Calculated properties

r2SCAN run on Hf5N4 in R-3m, neutral N vacancy, N-rich finished: E_f = 3.4 eV
r²SCAN+rVV10 run on Pr3UN4 in No. 13, neutral N vacancy defect (Vac_N), in the nitrogen-rich limit finished: E_f = 4.0 eV
r²SCAN+rVV10 run on Mg5TeSe4 in No. 119, neutral Se vacancy defect (Vac_Se), in the selenium-rich limit finished: E_f = 4.5 eV
r2SCAN run on BaNb2V2O11 in No. 166, neutral O vacancy defect (Va_O), in the oxygen-rich limit finished: E_f = 4.6 eV